First-principles data

Within LDA, Bi2InS4Cl (010) in #12 (9.7 Å film) is found to have an ionisation energy of 5.8 eV.
Within rMS-RPBEl, a Cl substitutional on O (next to 2 Ru) in Ba3ZrRu2O9 in #194 (1 in 18) (remark: doubtful: it includes the strain energy of another functional's geometry) is found to have a substitution energy of 2.0 eV.
Within PBEsol, Ga5Al2N7 in #44 is found to have a GH of 109.0 GPa, a modulus of elasticity (Hill average) of 274.9 GPa, a Poisson's ratio (Hill) of 0.261 and a theoretical Vickers hardness (Hv, empirical model) of 16.46 GPa.
Y4TeSSe4 in #8 was studied in PBEsol0 (remark: doubtful: it includes the strain energy of another functional's geometry), where its E_mix (ref. Y2SSe2 and Y2TeSe2, both C2/m) equals -1.835 meV/atom.